Computed values

We ran r²SCAN+rVV10 on a Cl atom (bonded to Si, and to W of the surface; one of 3 alike) of intact adsorbed SiCl4 on bare W(110) surface (areal coverage of 0.88 per square nanometer) (remark: at best metastable, as a reacted form is lower) and found that its bond length Cl-Si is 2.05 Å, its bond length Cl-W (to the surface) is 2.78 Å and its height above the adsorbate-free surface's top heavy atom is 2.8 Å.
When a Cl atom (in Cl3Si; bonded to Si; one of 3 alike) of reacted SiCl4 (split into Cl3Si (on O) and Cl (on La)) on hydroxylated h-La2O3(0001) with 10.0 OH nm⁻² (areal coverage of 0.83 per square nanometer) is calculated with r²SCAN+rVV10 (remark: one of several forms of this termination; the surface is metastable, as it has a lower form; other products may be lower), the bond length Cl-Si is 2.05 Å and the height above the adsorbate-free surface's top heavy atom is 2.6 Å.
When a Cl atom (bonded to Si; accepting an H bond from O) of intact adsorbed SiMe2Cl2 on hydroxylated monoclinic HfO2(-111), with 2.3 terminal OH and 2.3 bridging OH per nm² (coverage 0.76 per nm²) is calculated with r²SCAN+rVV10 (remark: partly dissociated, with a bond stretched by over 18%; at best metastable, as a reacted form is lower), the bond length Cl-Si is 2.21 Å, the hydrogen-bond length from H to its acceptor (accepted from O) is 2.33 Å and the height above the adsorbate-free surface's top heavy atom is 2.0 Å.